Crystal	Space group	Case	lab value	Functional	Remark	Surface energy σ [J/m^2]
La2Pt2In	P4/mbm	(100) surface, 3.9 Å film	-	r2SCAN meta-GGA	-	1.14
La3BiS2	P-3m1	(11-20) surface, 8.6 Å film	-	DFT (PBEsol)	-	0.98
HfTe4(110)	P4/mcc	18.4 Å film	-	DFT (PBEsol)	-	0.24
In3Pd2Hf3(10-10)	P-62m	19.3 Å film	-	SevenNet-0 (machine-learned potential)	-	1.50
Rb4FrH5(100)	Immm	6.4 Å film	-	DFT (PBEsol)	-	0.27
TlAg2NaSe2(11-20)	P-3m1	4.5 Å film	-	HSE06 hybrid DFT	-	0.30
B1 InAs(110)	-	4.0 Å film	InAs (F-43m): surface energy 0.43 J/m² (single crystal, (110) face, indentation)	r²SCAN+SOC	-	0.46
CaSn2Bi2	Cmcm	(001) surface, 4.6 Å film	-	SG4	doubtful: it includes the strain energy of another functional's geometry	0.51
Ru4FeGa5	P4/mmm	(101) surface, 11.7 Å film	-	DFT-LDA	doubtful: it includes the strain energy of another functional's geometry	2.66
Sc6Te2Se(010)	C2/m	3.8 Å film	-	vdW-DF-cx	doubtful: it includes the strain energy of another functional's geometry	1.40
Ta2Hf2C3(001)	C2/m	10.6 Å film	-	rev-vdW-DF2	doubtful: it includes the strain energy of another functional's geometry	2.83
SrAuAs	I41md	(100) surface, 8.8 Å film	-	r2SCAN meta-GGA	-	0.86